{"formula": "monoclinic HfO2", "sg": "P21/c", "case": "H–H defect pair (H_i–H_i), net spin 1 μB at charge +1 and 0 μB at charge 0, in a metastable form at charge 0", "xc": "HISS", "remark": "one charge is never the lowest (negative U); a lower electronic state was found; the host also self-traps holes; such values missed their lab check", "PL FWHM (0 K, hole capture, initial charge 0) [eV]": 0.50}